DFT results

Formula	Space group	System	Theory	Remark	Result	experiment
Ca2Bi2Se5	P-3m1	-	DFT-HSE06	-	calculated minimum direct energy gap 1.30 eV	-
PtSc2O4	I4/mmm	-	DFT-r2SCAN	-	mean atomic volume 11.7 Å³ per atom	-
LiYSn	P-62m	-	DFT-r2SCAN	-	ρ 4.99 g/cm^3; energy above the convex hull of competing phases 10 meV atom⁻¹; E_coh per atom 3.74 eV atom⁻¹; D(EF) 0.09 per eV per atom	-
LiCuIn2Se4	I-4	-	AMSET without the carriers' screening of phonons (r2SCAN's bands fitted to HSE06's, with spin-orbit coupling)	-	AMSET electron drift mobility at T = 900 K 84 cm² V⁻¹ s⁻¹; maximum n-type power factor at 900 K (AMSET) 5.9 μW/(cm K²); thermoelectric power from AMSET for 10¹⁹ electrons/cm³ at 900 K -219 uV/K; maximum figure of merit zT under electron doping at 900 K using an assumed lattice thermal conductivity 0.41; second-best-axis μn at 900 K computed with AMSET 86 cm² V⁻¹ s⁻¹; electron POP scattering rate at 900 K (undoped crystal) 99.5 per ps	-
Y3GaTe2	Immm	-	DFT-HSE06	-	total magnetic moment per atom 0.00 μB per atom	-
CaScRh2	P4/mmm	-	DFT-r2SCAN	-	ΔHf -0.72 eV atom⁻¹	-
YAl	Cmcm	-	DFT-r2SCAN	-	bulk elastic modulus 64 GPa	-
Mn6CoOs	Cmmm	-	DFT-r2SCAN	-	bulk elastic modulus 123 GPa	-
Ta2NiB2	Immm	-	DFT-r2SCAN	with spin-orbit coupling	energy above the convex hull of competing phases 32 meV atom⁻¹	-
Sr2Ga3	Cmcm	-	r2SCAN+rVV10	-	total magnetic moment per atom 0.00 μB per atom	-
La2ZnSb4(112) surface	P-4m2	-	DFT-r2SCAN	-	WF 4.08 eV	-
1T-niobium ditelluride	P-3m1	-	DFT-r2SCAN	-	spin polarization P of the electric current (P < 0 for minority spin) 0.00 %; smallest unscreened plasma frequency for any polarisation direction 2.84 eV; ħω_p (largest principal component) 4.32 eV; resistivity–mean free path product 16.0 10⁻¹⁶ Ω m²; resistivity–mean free path product along the most favorable axis 13.3 10⁻¹⁶ Ω m²; worst-axis ρλ product 27.3 10⁻¹⁶ Ω m²	-
YAlC(021) surface	Cmcm	-	r2SCAN+rVV10	-	WF 2.96 eV	-
SrZnF4	Cmc21	-	DFT-HSE06	-	calculated minimum direct energy gap 7.19 eV	-
Na13Cd3	Amm2	-	r2SCAN+rVV10	-	ρ 2.10 g/cm^3; energy above the convex hull of competing phases 37 meV atom⁻¹; E_coh per atom 1.17 eV atom⁻¹; D(EF) 0.42 per eV per atom	-
ordered Mg0.2Hg0.8S(132) surface	I-4	-	r2SCAN+rVV10	-	surface energy σ 0.45 J/m²	-
gadolinium disulfide	P21/c	-	r2SCAN+rVV10	-	largest atom-resolved magnetic moment 6.97 μ_B; magnetization 0.00 T; energy gain of the FM state over the most stable alternative spin configuration -3 meV per magnetic atom	-
LiBeAs	P4/nmm	-	r2SCAN+rVV10	-	ΔHf -0.58 eV atom⁻¹	-
sodium indium tungstate	P2/c	-	DFT-r2SCAN	-	ρ 7.10 g/cm^3; energy above the convex hull of competing phases -31 meV atom⁻¹; E_coh per atom 5.78 eV atom⁻¹	density = 7.01 g/cm³ (single crystal)
Ca2ZnSi3	Fmmm	(111) surface	DFT-r2SCAN	-	surface energy σ 0.77 J/m²	-
MnNi6Zn	P4/mmm	-	r2SCAN, from the Fermi surface	-	mean plasma frequency 5.52 eV	-
In2SnTe	I-42d	-	HSE06+D3	-	total magnetic moment per atom 0.00 μB per atom	-
Na3SbO4	P2/c	-	DFT-r2SCAN	-	ρ 4.37 g/cm^3; energy above the convex hull of competing phases -96 meV atom⁻¹; E_coh per atom 3.96 eV atom⁻¹	-
cristobalite-type boron arsenate	I-4	-	DFT-r2SCAN	-	ΔHf -1.81 eV atom⁻¹	-